Simulation summary

Crystal; Symmetry; Case; Functional; Remark; Result
AlN; P63mc; ordered alloy with C on 1 of 8 Al sites, wurtzite structure, neutral Al7CN8 cell of symmetry P3m1, in tension along [0001], other stresses relaxed; HSE06 on r²SCAN geometries; "not checked against measurements; earlier instabilities weren't tested"; theoretical tensile strength (estimated at the strain of the r2SCAN stress peak) 30.5 GPa
Si; Fd-3m; periodically ordered alloy containing 1 As_Si per 16 Si lattice sites, cell formula Si15As, SG F-43m, charge 0, tensile axis [111], other σ_ij = 0; DFT-PBEsol; "not checked against measurements; earlier instabilities weren't tested"; "theoretical tensile strength, taken at the first true-stress peak 17.4 GPa; engineering strain corresponding to the ideal tensile strength 17.5 %; relative change in theoretical tensile strength σ_th vs. the pure host -14.0 %"